{"compound": "ScZr3Sb2", "space_group": "I4mm", "system": "at 600 K", "method": "DFT (r2SCAN)", "remark": "metallic, and in good metals electrons carry most of the heat; the lattice part leaves out scattering by electrons, so may be too high", "lattice thermal conductivity [W m-1 K-1]": 5.1, "monoisotopic lattice thermal conductivity [W m-1 K-1]": 5.1, "lattice thermal conductivity at a grain size of 100 nm [W m-1 K-1]": 4.0, "lattice thermal diffusivity (D_lat) [mm²/s]": 2.8, "CV per unit volume [MJ/(m³ K)]": 1.79, "anharmonic phonon linewidth as a percentage of phonon frequency (weighted by heat capacity)": 1.5}
{"compound": "PdTiTeO6", "space_group": "P-31c", "system": "at a temperature of 600 K", "method": "DFT (r2SCAN)", "lattice thermal conductivity [W m-1 K-1]": 4.3, "monoisotopic lattice thermal conductivity [W m-1 K-1]": 4.3, "lattice thermal conductivity at a grain size of 100 nm [W m-1 K-1]": 3.3, "lattice thermal diffusivity (D_lat) [mm²/s]": 1.3, "CV per unit volume [MJ/(m³ K)]": 3.24, "anharmonic phonon linewidth as a percentage of phonon frequency (weighted by heat capacity)": 3.6}
{"compound": "reidite-type HfSiO4", "system": "at a temperature of 600 K", "method": "DFT (r2SCAN)", "lattice thermal conductivity [W m-1 K-1]": 7.5, "monoisotopic lattice thermal conductivity [W m-1 K-1]": 7.5, "lattice thermal conductivity at a grain size of 100 nm [W m-1 K-1]": 5.3, "lattice thermal diffusivity (D_lat) [mm²/s]": 2.0, "CV per unit volume [MJ/(m³ K)]": 3.75, "anharmonic phonon linewidth as a percentage of phonon frequency (weighted by heat capacity)": 2.0}
{"compound": "Na4GeO4", "space_group": "P-1", "system": "at a temperature of 300 K", "method": "DFT (r2SCAN)", "lattice thermal conductivity [W m-1 K-1]": 3.4, "monoisotopic lattice thermal conductivity [W m-1 K-1]": 3.4, "lattice thermal conductivity at a grain size of 100 nm [W m-1 K-1]": 2.7, "lattice thermal diffusivity (D_lat) [mm²/s]": 1.3, "CV per unit volume [MJ/(m³ K)]": 2.52, "anharmonic phonon linewidth as a percentage of phonon frequency (weighted by heat capacity)": 3.0}
{"compound": "SrRu2O6", "space_group": "P-31m", "system": "at a temperature of 300 K", "method": "DFT (r2SCAN)", "lattice thermal conductivity [W m-1 K-1]": 7.1, "monoisotopic lattice thermal conductivity [W m-1 K-1]": 7.2, "lattice thermal conductivity at a grain size of 100 nm [W m-1 K-1]": 5.3, "lattice thermal diffusivity (D_lat) [mm²/s]": 3.1, "CV per unit volume [MJ/(m³ K)]": 2.30, "anharmonic phonon linewidth as a percentage of phonon frequency (weighted by heat capacity)": 1.3}
{"compound": "BaZrGe2O7", "space_group": "C2", "system": "at a temperature of 600 K", "method": "DFT (r2SCAN)", "lattice contribution to the thermal conductivity parallel to a [W m-1 K-1]": 2.3, "lattice thermal conductivity along the b axis [W m-1 K-1]": 1.6, "phonon thermal conductivity parallel to c [W m-1 K-1]": 2.4}
{"compound": "SrCaZnSbAs", "space_group": "Cmc21", "system": "at a temperature of 600 K", "method": "r2SCAN+rVV10", "lattice thermal conductivity [W m-1 K-1]": 1.3, "monoisotopic lattice thermal conductivity [W m-1 K-1]": 1.3, "lattice thermal conductivity at a grain size of 100 nm [W m-1 K-1]": 1.1, "lattice thermal diffusivity (D_lat) [mm²/s]": 0.84, "CV per unit volume [MJ/(m³ K)]": 1.50, "anharmonic phonon linewidth as a percentage of phonon frequency (weighted by heat capacity)": 3.4}
{"compound": "HfZr2Ni4Bi2Sb2", "space_group": "I-42m", "system": "at 300 K", "method": "DFT (r2SCAN)", "lattice thermal conductivity [W m-1 K-1]": 6.0, "monoisotopic lattice thermal conductivity [W m-1 K-1]": 6.1, "lattice thermal conductivity at a grain size of 100 nm [W m-1 K-1]": 3.3, "lattice thermal diffusivity (D_lat) [mm²/s]": 3.2, "CV per unit volume [MJ/(m³ K)]": 1.90, "anharmonic phonon linewidth as a percentage of phonon frequency (weighted by heat capacity)": 0.72}
{"compound": "triclinic RbNbO3", "system": "at a temperature of 300 K", "method": "DFT (r2SCAN)", "lattice contribution to the thermal conductivity parallel to a [W m-1 K-1]": 1.2, "lattice thermal conductivity along the b axis [W m-1 K-1]": 0.56, "phonon thermal conductivity parallel to c [W m-1 K-1]": 0.46}
{"compound": "NiGa(BO3)2", "space_group": "P-1", "system": "at a temperature of 600 K", "method": "r2SCAN+U", "lattice contribution to the thermal conductivity parallel to a [W m-1 K-1]": 7.9, "lattice thermal conductivity along the b axis [W m-1 K-1]": 6.7, "phonon thermal conductivity parallel to c [W m-1 K-1]": 6.2}
{"compound": "HfH2S", "space_group": "R3m", "system": "at 300 K", "method": "DFT (r2SCAN)", "lattice contribution to the thermal conductivity parallel to a [W m-1 K-1]": 32, "lattice thermal conductivity along the b axis [W m-1 K-1]": 32, "phonon thermal conductivity parallel to c [W m-1 K-1]": 31}
{"compound": "LaScTeO6", "space_group": "P-31c", "system": "at a temperature of 600 K", "method": "DFT (r2SCAN)", "lattice thermal conductivity [W m-1 K-1]": 3.0, "monoisotopic lattice thermal conductivity [W m-1 K-1]": 3.0, "lattice thermal conductivity at a grain size of 100 nm [W m-1 K-1]": 2.6, "lattice thermal diffusivity (D_lat) [mm²/s]": 1.1, "CV per unit volume [MJ/(m³ K)]": 2.71, "anharmonic phonon linewidth as a percentage of phonon frequency (weighted by heat capacity)": 3.0}
{"compound": "InSbS", "space_group": "Cm", "system": "at a temperature of 600 K", "method": "r2SCAN+rVV10", "lattice contribution to the thermal conductivity parallel to a [W m-1 K-1]": 1.6, "lattice thermal conductivity along the b axis [W m-1 K-1]": 3.1, "phonon thermal conductivity parallel to c [W m-1 K-1]": 0.96}
{"compound": "MgZnSeS", "space_group": "R3m", "system": "at a temperature of 600 K", "method": "DFT (r2SCAN)", "lattice contribution to the thermal conductivity parallel to a [W m-1 K-1]": 8.1, "lattice thermal conductivity along the b axis [W m-1 K-1]": 8.1, "phonon thermal conductivity parallel to c [W m-1 K-1]": 6.1}
{"compound": "CuSbO3F", "space_group": "P-1", "system": "at a temperature of 300 K", "method": "DFT (r2SCAN)", "lattice contribution to the thermal conductivity parallel to a [W m-1 K-1]": 8.5, "lattice thermal conductivity along the b axis [W m-1 K-1]": 6.8, "phonon thermal conductivity parallel to c [W m-1 K-1]": 8.7}
{"compound": "alpha-quartz-type BAsO4", "system": "at a temperature of 300 K", "method": "DFT (r2SCAN)", "lattice thermal conductivity [W m-1 K-1]": 11, "monoisotopic lattice thermal conductivity [W m-1 K-1]": 12, "lattice thermal conductivity at a grain size of 100 nm [W m-1 K-1]": 6.2, "lattice thermal diffusivity (D_lat) [mm²/s]": 4.8, "CV per unit volume [MJ/(m³ K)]": 2.38, "anharmonic phonon linewidth as a percentage of phonon frequency (weighted by heat capacity)": 1.2}
{"compound": "InO", "space_group": "I4/mmm", "system": "at a temperature of 300 K", "method": "DFT (r2SCAN)", "lattice contribution to the thermal conductivity parallel to a [W m-1 K-1]": 25, "lattice thermal conductivity along the b axis [W m-1 K-1]": 25, "phonon thermal conductivity parallel to c [W m-1 K-1]": 20}
{"compound": "Zn5TeSe4", "space_group": "R3m", "system": "at a temperature of 300 K", "method": "DFT (r2SCAN)", "lattice thermal conductivity [W m-1 K-1]": 11, "monoisotopic lattice thermal conductivity [W m-1 K-1]": 12, "lattice thermal conductivity at a grain size of 100 nm [W m-1 K-1]": 5.5, "lattice thermal diffusivity (D_lat) [mm²/s]": 6.9, "CV per unit volume [MJ/(m³ K)]": 1.65, "anharmonic phonon linewidth as a percentage of phonon frequency (weighted by heat capacity)": 0.97}
{"compound": "CuBeGaSe3", "space_group": "Cm", "system": "at 600 K", "method": "DFT (r2SCAN)", "lattice thermal conductivity [W m-1 K-1]": 4.7, "monoisotopic lattice thermal conductivity [W m-1 K-1]": 4.7, "lattice thermal conductivity at a grain size of 100 nm [W m-1 K-1]": 2.6, "lattice thermal diffusivity (D_lat) [mm²/s]": 2.3, "CV per unit volume [MJ/(m³ K)]": 2.00, "anharmonic phonon linewidth as a percentage of phonon frequency (weighted by heat capacity)": 3.3}
{"compound": "BiMnO(PO4)", "space_group": "P21/c", "system": "at 300 K", "method": "r2SCAN+U", "lattice contribution to the thermal conductivity parallel to a [W m-1 K-1]": 1.7, "lattice thermal conductivity along the b axis [W m-1 K-1]": 1.5, "phonon thermal conductivity parallel to c [W m-1 K-1]": 1.9}
{"compound": "Li3Sr2TaN4", "space_group": "Pnnm", "system": "at 300 K", "method": "DFT (r2SCAN)", "lattice thermal conductivity [W m-1 K-1]": 2.2, "monoisotopic lattice thermal conductivity [W m-1 K-1]": 2.2, "lattice thermal conductivity at a grain size of 100 nm [W m-1 K-1]": 1.6, "lattice thermal diffusivity (D_lat) [mm²/s]": 0.91, "CV per unit volume [MJ/(m³ K)]": 2.37, "anharmonic phonon linewidth as a percentage of phonon frequency (weighted by heat capacity)": 3.7}
{"compound": "Ca2NiTe4O10Cl2", "space_group": "P-1", "system": "at a temperature of 300 K", "method": "r2SCAN+U", "lattice thermal conductivity [W m-1 K-1]": 1.4, "monoisotopic lattice thermal conductivity [W m-1 K-1]": 1.4, "lattice thermal conductivity at a grain size of 100 nm [W m-1 K-1]": 1.3, "lattice thermal diffusivity (D_lat) [mm²/s]": 0.72, "CV per unit volume [MJ/(m³ K)]": 2.01, "anharmonic phonon linewidth as a percentage of phonon frequency (weighted by heat capacity)": 3.6}
{"compound": "zircon-type HoVO4", "system": "at a temperature of 300 K", "method": "DFT (r2SCAN)", "lattice contribution to the thermal conductivity parallel to a [W m-1 K-1]": 7.5, "lattice thermal conductivity along the b axis [W m-1 K-1]": 7.5, "phonon thermal conductivity parallel to c [W m-1 K-1]": 9.4}
{"compound": "MgGaAlTe2Se2", "space_group": "P1", "system": "at 600 K", "method": "r2SCAN+rVV10", "lattice contribution to the thermal conductivity parallel to a [W m-1 K-1]": 2.4, "lattice thermal conductivity along the b axis [W m-1 K-1]": 2.5, "phonon thermal conductivity parallel to c [W m-1 K-1]": 3.3}